First-principles data

formula & symmetry & case & functional & remark & result \\
\hline
a single Rh adatom on Mo(100) & - & - & transition-state theory on r2SCAN+rVV10 with PBEsol's prefactor & this method missed its lab check on barriers; the slab's magnetism may be an artefact & Γ$_{hop}$ per path in the second easiest direction at 25 °C 0.00014 s⁻¹; Γ$_{hop}$ per path in the second easiest direction at 100 °C 0.25 s⁻¹; Γ$_{hop}$ per path in the second easiest direction at 250 °C 1300 s⁻¹; Γ$_{hop}$ per path in the second easiest direction at 400 °C 150000 s⁻¹ \\
gas-phase reaction SnMe2(NMe2)2 → SnMe(NMe2)2 + Me & - & - & CCSD(T)//PBE0-D3(BJ) & - & bond dissociation enthalpy at 298 K 274.2 kJ/mol \\
isolated neutral P–Ga atom pair & - & spin treatment: unrestricted, state: lowest found & scalar-relativistic Hartree-Fock & unlike r2SCAN's & twice the total spin projection (2S_z) at 0.45 Å 2 \\
α-quartz silica & P3$_2$21, trigonal & substitutional phosphorus on the silicon site neighboring substitutional magnesium on the silicon site, charge 0, spin 1/2, about C1 symmetry, nucleus: Si with 4 O at 1.58 to 1.64 Å, 4.02 Å from the atom with the most spin & DFT-HSE06 & HSE06, which gave the structure, may spread the hole too far; the isotropic part lacks core polarization & ²⁹Si HFC A$_{xx}$ (principal value of smallest magnitude) 5.40 MHz; ²⁹Si A-tensor principal component of second-largest magnitude 7.55 MHz; ²⁹Si principal hyperfine coupling constant of largest magnitude 7.78 MHz \\
interstitial-type O defect in an electrode/dielectric/electrode stack of Mo(110) and amorphous Al$_2$O$_3$ & - & 8.8 Å from the electrode surface plane at interface 1, inside amorphous Al$_2$O$_3$, 8.9×10¹³ cm⁻² & LAK & one site in one model; includes another atom's leaving its site; unstable Bader basins & number of electrons transferred from the defect to the electrode (Bader) -0.81; charge state of the O atom by Bader charge partitioning -1.73 e \\
Si(OSiH$_3$)(OH)$_2$-F(aq) & - & reactant state, dash marks the bond to be attacked & ωB97M-V/SMD//B3LYP-D4 & - & bond order (Wiberg) of the Si–F linkage to the departing fragment 0.62; net atomic charge of the silicon centre from intrinsic atomic orbitals 2.03 e; IAO-derived partial atomic charge on the F being displaced -0.59 e; HOMO energy -11.373 eV; lowest unoccupied MO energy (orbital may be spatially diffuse) 0.613 eV \\
CaF2-type nickel disilicide & - & relaxed using the r2SCAN functional & DFT-r2SCAN & - & product of bulk resistivity and electron mean free path, ρ₀λ, for constant mean free path 13.8 ×10⁻¹⁶ Ω m² \\
chlorine-passivated silicon (111) surface & - & reaction GeH4(g) + Cl* → H* + GeH3Cl(g) (exchange with a surface group; the two bonds swap partners) at a surface Si atom, surface cell area 1.15 nm² & rev-vdW-DF2//r2SCAN+rVV10 & not checked against measurements & ΔE‡ (from the adsorbed state) 2.05 eV; ΔE$_{TS}$ with reactants at infinite separation as reference 1.91 eV; reverse activation barrier measured from the adsorbed final state 1.95 eV; overall barrier height, largest energy difference between any state and a later, higher one, counting desorption 2.05 eV \\
gaseous phosphorus trifluoride (PF3) & - & F atom (bonded to P; one of 3 alike), free molecule & HSE06 ΔSCF on r2SCAN+rVV10 geometries & - & F 1s ionization potential (IP, relative to vacuum, aligned to one experimental line) 694.04 eV; F 1s binding energy shift relative to F bonded to H in gas-phase HF -0.27 eV \\
α-Al$_2$O$_3$(0001) slab with a fluorinated surface holding 15.3 F per nm² & - & ligand transfer F* + Al(CH3)3 → CH3* + AlF(CH3)2, which hands CH3 to a top Al atom (originally bonded to 3 O and 3 F), surface unit cell of 1.37 nm² & r2SCAN+rVV10 & this method missed its lab check on barriers; a surface atom is also pulled from its site & barrier height measured from the adsorbed state 1.42 eV; saddle-point energy relative to the separated reactants 1.01 eV; reverse reaction barrier with the products still adsorbed 0.67 eV \\
iodine & Immm, orthorhombic & r2SCAN-optimized geometry with lattice parameters a < b < c & LAK + Boltzmann transport with a constant mean free path & not checked against measurements; without dispersion, so weakly bound layers or chains may lie too far apart; the lattice has imaginary phonons at 295 K in one or more functionals & transverse Lorentz-force magnetoresistance Δρ/ρ (mean over three axes, B × MFP = 100 T nm) 0.11 %; transverse Lorentz-force magnetoresistance Δρ/ρ (mean over three axes, B × MFP = 1000 T nm) 8.7 %; longitudinal Lorentz-force magnetoresistance Δρ/ρ$_0$ (three-axis mean, B × mean free path = 100 T nm) 0.096 %; longitudinal Lorentz-force magnetoresistance Δρ/ρ$_0$ (three-axis mean, B × mean free path = 1000 T nm) 6.5 % \\
gas-phase reaction Al(CH3CH(CH3)O)(CH3)2 + cyclo[OSiH2OSiH2OSiH2] → Al(OSiH2OSiH2OSiH2CH3)(CH3CH(CH3)O)(CH3) & - & second reactant: a molecular model of a siloxane ring of three Si; surface modeled: silica & ωB97X-D3(BJ) & - & length of the reacting Al–C bond in the first reactant 1.95 Å; Mayer bond index for the Al-C bond that reacts in the first reactant 1.08; Hirshfeld charge of Al in the first reactant 0.61 e; second reactant's reacting Si–O bond length 1.64 Å; Mayer bond order of the reacting Si-O bond in the second reactant 1.11; partial atomic charge (Hirshfeld) on the reacting silicon of the second reactant 0.51 e \\
a-In-Ga-O (cation ratio In:Ga = 1:5) & - & In atom (neighbours O at 2.04, 2.05, 2.23, 2.28, 2.40 and 2.48 Å; nearest metal Ga at 3.27 Å; 5.2 Å from the defect) at an O vacancy (charge +1; the missing O was bonded to 1 In and 2 Ga; nearest metals In at 2.0 Å, Ga at 2.0 Å, Ga at 3.1 Å, Ga at 3.1 Å and Ga at 3.5 Å) & DFT-r2SCAN & not checked against measurements; a learned potential made the glass; this method's Ga and In couplings were 30 to 70% too small in two measured radicals; the isotropic part lacks core polarization; this form is never the stable one in HSE06 & ¹¹⁵In Fermi contact hyperfine coupling 78.5 MHz; smallest-magnitude eigenvalue of the In-115 hyperfine matrix 76.5 MHz; intermediate-magnitude principal value of the ¹¹⁵In hyperfine tensor 76.7 MHz; principal ¹¹⁵In hyperfine coupling constant of greatest magnitude 82.2 MHz \\
adsorbate-free CoSi$_2$(111) cut to expose an intact Si-Co-Si sandwich layer & - & surface Co atom (bonded to 7 Si, and to Mg of the adsorbate; 0.6 Å below the adsorbate-free surface's top heavy atom) beside intact adsorbed MgCp2, adsorption density 0.91 nm⁻² & PBEsol ΔSCF on r2SCAN+rVV10 geometries & its lab check passed, but had no case like this; partly dissociated, with a bond stretched by over 18% & Co 2p3/2 binding energy shift relative to the substrate peak -0.03 eV \\
bare a-InGaZnO$_4$ & - & N atom (in C6H18N3Ti; bonded to 2 C and Ti) of reacted Ti(NMe2)4 (split into C6H18N3Ti (on O and Zn) and C2H6N (on Ga)), adsorption density 0.86 nm⁻² & r2SCAN ΔSCF on r2SCAN+rVV10 geometries & not checked against measurements; one small patch, and a learned potential made the glass; other products may be lower & N 1s core-level shift with respect to N bound to 2 C and Ti in gaseous Ti(NMe2)4 1.74 eV; initial-state part of the N 1s shift (relative to N bonded to 2 C and Ti in gaseous Ti(NMe2)4) 2.62 eV; final-state (screening) part of the N 1s shift (relative to N bonded to 2 C and Ti in gaseous Ti(NMe2)4) -0.88 eV \\
amorphous InGaZnO_x (In/Ga/Zn molar ratio 2/2/1) & - & O atom (bonded to 1 In and 2 Zn at 1.94 to 2.04 Å), quenched structure 8, no defects & HSE06 on r2SCAN geometries & such values missed their lab check; a learned potential made the glass & ¹⁷O quadrupole coupling constant (C_Q) 4.90 MHz \\